[HSE06] ferroelectric orthorhombic HfO2, substitutional Sc on the Hf site complexed with substitutional F on the O site, charge +1, spin 1/2, on the O site with 3 Hf at a mean 2.10 Å, about C1 symmetry, nucleus: Sc with 6 O at 2.08 to 2.27 Å and 1 F at 2.15 Å, part of the defect, 2.27 Å from the atom with the most spin (remark: transition-metal guests' couplings missed their lab check; a lower, rearranged state exists; the electron may be partly the host's own): isotropic ⁴⁵Sc hyperfine coupling a = -8.65 MHz, axial ⁴⁵Sc hyperfine coupling b (A∥ = a + 2b) = 0.86 MHz